DFT results

r2SCAN meta-GGA gives the (10-11) surface plane of RbYS2 (R-3m) a specific surface energy of 0.56 J/m^2. r2SCAN meta-GGA predicts that Sc3Mg4Al (P4mm) has an E_f of -0.15 eV atom⁻¹. r2SCAN meta-GGA predicts that Y4Co3Ga16 (P4/mmm) has a shear modulus of 66 GPa and a Young's modulus E of 161 GPa. r2SCAN meta-GGA predicts that the (001) surface plane of ErAlO3 perovskite has a specific surface energy of 1.91 J/m^2. DFT (PBEsol) gives the (110) surface of W7Mo24Pt (Fm-3m) a specific surface energy of 3.14 J/m^2. r2SCAN meta-GGA predicts that the (001) surface plane of Sr2CuVO3S (P4/nmm) (slab: large) has an adsorption energy E_ads of O at the r2SCAN level of 0.615 eV. r2SCAN+rVV10 predicts that La4IrGa3 (Pmm2) has an elongation of the equilibrium morphology of 1.03, an equilibrium crystal shape (ECS) flatness of 1.296, an area fraction of the dominant facet family in the Wulff shape of 42 %, a Wulff-shape surface energy Σγ_hkl A_hkl/ΣA_hkl of 0.97 J/m^2, a formation energy of a 5-nanometer particle of -0.475 eV atom⁻¹ and a Wulff shape sphericity Ψ of 0.91. HSE06 hybrid DFT predicts that K2PtTe2 (Immm) has a calculated minimum direct energy gap of 2.17 eV and a calculated fundamental gap including spin–orbit effects of 1.41 eV. HSE06 hybrid DFT gives Y4HfN4 (R-3m) a calculated bandgap energy of 0.00 eV. r2SCAN meta-GGA gives L12 MnZn3 a net magnetization of 0.00 μB/atom. r2SCAN meta-GGA gives Sc3Zr2N5 (Immm) a net magnetization of 0.00 μB/atom. r2SCANh predicts that Ca12Bi7InGe12O48 (R-3) has a net magnetization of 0.00 μB/atom.